Task: estimate the LDA result for the (110) ordered Ga0.5Al0.5Bi surface [I-42d] (thickness t = 9.0 Å).
Answer: E_vac − E_CBM 3.81 eV

Task: estimate the r²SCAN result for the (100) surface of VRh2 [Pnma] (10.3 Å film).
Answer: electron work function 4.40 eV

Q: What does HSE06 give for CdZn7S6Se2 [P1]?
A: The theoretical max. energy gap near EF is 2.752 eV and the theoretical occupied-unoccupied gap is 2.752 eV.

Task: estimate the LDA result for the (001) YAl surface [Cmcm] (thickness t = 8.8 Å).
Answer: DOS within ~0.2 eV of EF 0.840 states/eV per atom

Task: estimate the HSE06 result for Cu substituting for Pd in Nb2MnPd [P4/mmm] (1 in 8).
Answer: DOS within ~0.4 eV of EF 0.464 states/eV per atom

Task: estimate the GGA-PBEsol result for the (110) surface of Ni8Cu [I4/mmm] (5.2 Å film).
Answer: total magnetic moment per atom 0.63 Bohr magnetons per atom

Task: estimate the HSE06 result for the V_O (q = 0) defect (site 4 of 4) in MgMn2P2O8F2 [P-1] (supercell size: 30 atoms).
Answer: theoretical max. energy gap near EF 1.546 eV, theoretical occupied-unoccupied gap 1.546 eV, cell spin magnetic moment 0.000 μB and largest on-site spin moment 3.710 μB

Task: estimate the HSEsol result for the (110) surface of Hf2Nb2Zn [I4/mmm] (4.7 Å film) (remark: doubtful: it includes the strain energy of another functional's geometry).
Answer: surface energy per unit area 2.13 J/m^2

Task: estimate the LDA result for Zn3V2O8 [R-3m].
Answer: mh* (harmonic average over directions) 1.305 m_0

Task: estimate the PET-OMat-S (machine-learned potential) result for CaSn2Bi2 [R-3m].
Answer: elastic stiffness c44 23.76 GPa, Poisson's ratio from the Hill-averaged bulk and shear moduli 0.264, longitudinal wave velocity of the polycrystalline aggregate 2.908 km s⁻¹, speed of sound (shear waves, polycrystal) 1.648 km s⁻¹ and Debye temperature from elastic wave velocities 169.4 K

Task: estimate the GAM result for a (110)-oriented slab of Ti2TaIr (~9 Å thick, outermost Ir replaced by Ni).
Answer: DOS within ~0.2 eV of EF 1.040 states/eV per atom

Q: What does optB88-vdW give for a sheet of Hf4TiSSe9 [Cm] (2 layers)?
A: The E_vac − E_CBM is 5.43 eV.

Task: estimate the AM05 result for the N_i (q = 0) defect in Au6Si [P4/mmm] (28-atom host supercell, Si-rich regime) (remark: doubtful: it includes the strain energy of another functional's geometry).
Answer: energy of formation 1.92 eV

Q: What does EAM (force field) give for the (100) surface of Co2NiAg [I4/mmm] (3.6 Å film)?
A: The surface energy per unit area is 1.48 J/m^2.

Task: estimate the GGA-PBEsol result for BaMnCoP2 [I-4m2].
Answer: formation energy from the elements -0.93 eV per atom

Q: What does r²SCAN give for a (001)-oriented slab of FeCo6Ni2 (with a thickness of about 10 Å, orientation given in the ordered crystal's own axes)?
A: The electron work function is 4.46 eV.